With DFT (PBEsol), we obtain for Co6TiGe6 in P6/mmm ((0001)-plane biaxial strain: -4.5%) a density of states within about 0.4 eV of the Fermi level of 0.788 states/eV per atom and a mean in-plane stress, positive in tension of -21.08 GPa.